Task: estimate the scalar-relativistic CCSD(T) result for a free pair of neutral krypton and hafnium atoms (lowest electronic state found, classical scattering by the repulsive part of the potential, by centre-of-mass energy) (remark: not checked against measurements).
Answer: momentum-transfer cross section (at 100 eV) 5.14 Å², momentum-transfer cross section (at 300 eV) 3.19 Å² and momentum-transfer cross section (at 1000 eV) 1.77 Å²